compound & system & method & remark & result \\
\hline
nonpolar o-phase (Pbcn) HfO2 (100) film with 6 layers of metal ions and vacuum on both sides & -3% biaxially strained bare slab, indexed to a 4.9 × 5.7 × 5.2 Å cell & r2SCAN+rVV10 & not checked against measurements; the film left that phase as it relaxed, and what it became depends on the search & mean surface M–(μ_2-O) bond distance 1.97 angstrom; mean QTAIM charge of surface O with 2 nearest-neighbour cations -1.22 e; mean surface M–(μ_4-O) bond distance 2.26 angstrom; mean QTAIM charge of surface O with 4 nearest-neighbour cations -1.38 e \\
freestanding (011)-oriented monoclinic Hf0.5Zr0.5O2 (P21/c) thin film with a thickness of 8 cation layers & Hf and Zr planes interleaved one by one, +1.5% applied biaxial strain, both faces bare & r2SCAN+rVV10 & not checked against measurements & mean M–(μ_2-O) bond distance on the face with the lower vacuum energy level 1.98 angstrom; average Bader charge of 2-fold cation-coordinated oxygen at the lower-vacuum-level surface -1.21 e; mean M–(μ_3-O) bond distance on the face with the lower vacuum energy level 2.13 angstrom; average Bader charge of 3-fold cation-coordinated oxygen at the lower-vacuum-level surface -1.33 e \\